Simulation summary

DFT-r2SCAN run on Co2Rh3NiAl6 (Pm, monoclinic) finished: average distance from the Rh site to its 14 nearest neighbors = 2.708 angstrom